Calculated properties

formula, symmetry, method, mixing enthalpy with respect to R3 GaAlO3 and R3 InAlO3 [meV per atom]
ordered In0.5Ga0.5AlO3, R3, RPBE+D3, 2.130